formula; space group; system; theory; shortest Fe–Fe distance [Å]
Ti9Fe2Au16; Imm2; middle pair; DFT (r2SCAN); 3.435